First-principles data

Ti<sub>2</sub>Se<sub>3</sub> (No. 167), under biaxial strain of +1% in the (0001) plane / HISS / strain energy per atom: 1.516 meV per atom / mean in-plane stress σ<sub>∥</sub> (positive = tensile): 1.127 GPa